Calculated properties

When a (010) slab of Si5CGe4 (No. 8) (5.6 Å film) is calculated with r²SCAN (remark: doubtful: it includes the strain energy of another functional's geometry), the E_surf is 1.26 J m⁻².

When an isolated sheet of Po3Bi2 (No. 166) (3 layers) is calculated with HSE06+D3(BJ), the calculated smallest direct gap is 0.400 eV.

We ran MACE-MPA-0 (machine-learned potential) on a substitutional As impurity at the Ge site (AsGe) in Mg4Ir2GeSi (No. 187) (1 in 4) and found that its substitution energy E_sub is 0.06 eV.

We ran r²SCAN on a (010) slab of Cd2HgS3 (No. 36) (3.6 Å film) and found that its valence band maximum below the vacuum level is 5.82 eV.